## conversion of adsorbed HCOOH to adsorbed CHOH plus adsorbed oxygen on Ru(0001) covered beforehand by 1.3 COD per nm², 1.59 nm² cell, cod: 1,5-cyclooctadiene
harmonic transition-state theory on r2SCAN+rVV10//rev-vdW-DF2 results
remark: the same calculation in rev-vdW-DF2 missed its lab check on clean surfaces' barriers; any barrier to entering the layer is left out
log10(s<sub>r</sub>) at 300 °C, with s<sub>r</sub> the reactive sticking coefficient without blocking by the layer: -2.3